r2SCAN+rVV10//rev-vdW-DF2 run on CHCCHC(ads) → CCHCC(ads) + H(ads) on the Ru(10-15) surface (remark: not checked against measurements) finished: reaction energy (each species adsorbed separately) = -0.13 eV